Computed values

With SevenNet-l3i5 (machine-learned potential), we obtain for AgBTe2 (space group I-42d) a B_0 of 41 GPa.
With PET-OMat-S (machine-learned potential), we obtain for LaGaSe2 (space group Pmn21) a B_0 of 54 GPa.
With PBEsol, we obtain for NbFr2SeBr5 (space group I4mm) a B_0 of 11 GPa.
With PBEsol, we obtain for LiYS2 (space group P-3m1) a B_0 of 48 GPa.
Calculations on Al2Ga2InSb5 (space group R3m) with PET-OMat-S (machine-learned potential) yield a B_0 of 43 GPa.
With PBEsol, we obtain for LuLa3S4F4 (space group Imm2) a B_0 of 97 GPa.
Calculations on Li4AgAu3S4 (space group C2/m) with PBEsol yield a B_0 of 41 GPa.
Calculations on ZnCuPdLa (space group R3m) with HISS yield a B_0 of 74 GPa.
Calculations on SnIn2Se5 (space group P1) with PBEsol yield a B_0 of 16 GPa.
Calculations on SnCu2Y2 (space group Cmmm) with r2SCAN yield a B_0 of 79 GPa.
Calculations on IrFe3Sc2 (space group R-3m) with PBEsol yield a B_0 of 151 GPa.
Calculations on AlZnAsS (space group R3m) with PET-MAD-S 1.6 (machine-learned potential) yield a B_0 of 68 GPa.
With PBEsol, we obtain for TiV2CN2 (space group I4mm) a B_0 of 312 GPa.
Calculations on AlCsTe2 (space group C2/c) with PBEsol yield a B_0 of 12 GPa.
Calculations on AlNb2SiGe (space group Imm2) with HSE06 yield a B_0 of 159 GPa.
With HSE06, we obtain for AgCuYCa (space group F-43m) a B_0 of 51 GPa.